{"compound": "Ba2Pt3PdGa4", "space_group": "C222", "system": "Li substituting for Ga (site 2 of 3), 1 in 12", "method": "r2SCAN meta-GGA", "DOS within ~0.4 eV of E_F [states/eV per atom]": 0.483}
{"compound": "Ra2MgF6", "space_group": "I4/mmm", "method": "PET-MAD-S 1.6 (machine-learned potential)", "modulus of rigidity (Hill average) [GPa]": 24.88, "Hill-averaged Young's modulus [GPa]": 65.37, "C11 [GPa]": 111.6, "C12 [GPa]": 29.32, "C13 [GPa]": 44.95, "C33 [GPa]": 70.85}
{"compound": "InAl2Sb3 (100) surface", "space_group": "C2", "system": "13.3 Å thick film", "method": "GGA-PBEsol", "γ_surf [J m⁻²]": 0.53}
{"compound": "HfTi5N4", "space_group": "P-1", "system": "S on the N site (SN) (next to 1 Hf and 5 Ti), 1/12 substitution", "method": "r2SCAN meta-GGA", "substitution energy E_sub [eV]": 2.45}
{"compound": "SrPbHf2O6", "space_group": "Amm2", "system": "Au substituting for Pb, 1 in 4", "method": "HLE16", "cell spin magnetic moment [μ_B]": 1, "maximum local spin moment [μ_B]": 0.370}
{"compound": "CoNiB2", "space_group": "C2/m", "method": "rVV10", "DOS within ~0.4 eV of E_F [states/eV per atom]": 0.452}
{"compound": "PtB", "space_group": "R-3m", "system": "Pd substituting for Pt, 1 in 14", "method": "GGA-PBEsol", "substitution energy E_sub [eV]": 0.17}
{"compound": "Pt4Cu3", "space_group": "R3", "system": "Au on the Pt site (AuPt) (site 1 of 2), 1/16 substitution", "method": "HSE06 hybrid DFT", "substitution energy E_sub [eV]": 0.36}
{"compound": "Y2ScIn3Se6", "space_group": "C2/m", "system": "Pb on the In site (PbIn) (site 2 of 2), 1/12 substitution", "method": "r2SCAN+rVV10", "substitution energy E_sub [eV]": 0.96}
{"compound": "V2Au", "space_group": "Fmmm", "method": "TM", "atomic volume [Å³ per atom]": 14.5}
{"compound": "La2SbBr2", "space_group": "P-3m1", "method": "r2SCAN+D3(BJ)", "lattice parameter a [Å]": 4.479, "lattice parameter c [Å]": 10.00, "density ρ [g/cm^3]": 5.346, "average distance from each atom to its closest neighbor [Å]": 3.121, "mean Sb–neighbor distance (6 nearest neighbors) [Å]": 3.168}
{"compound": "W2S3Te", "space_group": "P2/m", "system": "neutral S vacancy (site 2 of 3), 24-atom cell, from the pure elements", "method": "r2SCAN+D3(BJ)", "formation energy E_f [eV]": 3.90}